First-principles data

At the PET-OMAD-S (machine-learned potential) level, Sc2InGaN4 (R3m) (+0.8% uniaxial strain along [0001]) shows an average volume per atom of 11.1 Å3/atom.

At the PET-MAD-S 1.6 (machine-learned potential) level, VTaGe4 (P-1) shows an average volume per atom of 15.2 Å3/atom.